First-principles data

crystal	case	method	remark	nitrogen–fluorine bond length [angstrom]	adsorbate–surface N–Si bond length [angstrom]	adsorbate–surface N–Ge bond length [angstrom]	height relative to the topmost heavy atom of the surface before adsorption [angstrom]
Cl-terminated Si0.5Ge0.5(100)-(2×1) (one Cl per dimer atom)	N atom (in FN; bonded to F, and to Si and Ge of the surface) of reacted NF3 (split into FN (on Ge and Si), F (on Si) and F (on Ge)), adsorbed at an areal density of 0.82/nm²	r2SCAN+rVV10	one random arrangement of the alloy; other products may be lower	1.45	1.73	1.85	-1.6